{"formula": "amorphous SiO2 surface bearing 4.1 OH groups per nm²", "case": "tris(methylcyclopentadienyl)yttrium adsorbed on a full inhibitor layer of (dimethylamino)trimethylsilane (bound by SiMe3(NMe2) + H* → SiC3H9* + C2H7N; 2.8 per nm²), 1.45 nm² cell, gas at 10 Pa", "xc": "transition-state theory on rev-vdW-DF2//r²SCAN+rVV10", "remark": "not checked against measurements; one patch of a glass that a learned potential made; the slab has a lower form; with estimated vibrations", "base-10 logarithm of the equilibrium fractional coverage of the intact adsorbate at 250 °C, without reactions": -8.6}
{"formula": "amorphous HfO2 surface bearing 6.7 OH groups per nm²", "case": "tris(acetylacetonato)ruthenium adsorbed, 2.39 nm² cell, gas at 10 Pa", "xc": "transition-state theory on optB88-vdW//r²SCAN+rVV10", "remark": "not checked against measurements; one patch of a glass that a learned potential made", "base-10 logarithm of the equilibrium fractional coverage of the intact adsorbate at 250 °C, without reactions": -1.6}
{"formula": "bare Cu(111)", "case": "HfCl4 adsorbed on a full inhibitor layer of 1-hexene (bound by BuCHCH2 → C6H11* + ½ H2; 2.7 per nm²), 1.48 nm² cell, gas at 10 Pa", "xc": "transition-state theory on rev-vdW-DF2//r²SCAN+rVV10", "remark": "not checked against measurements; with estimated vibrations", "base-10 logarithm of the equilibrium fractional coverage of the intact adsorbate at 250 °C, without reactions": -8.5}
{"formula": "clean (110) surface of tungsten", "case": "Mo(CO)6 adsorbed on a full inhibitor layer of (dimethylamino)dimethyl(octyl)silane (bound by SiMe2(nOct)(NMe2) → SiC11H26N* + CH3*; 1.3 per nm²), less one molecule per cell,, 1.48 nm² cell, gas at 10 Pa", "xc": "transition-state theory on optB88-vdW//r²SCAN+rVV10", "remark": "not checked against measurements; with estimated vibrations", "base-10 logarithm of the equilibrium fractional coverage of the intact adsorbate at 250 °C, without reactions": -8.2}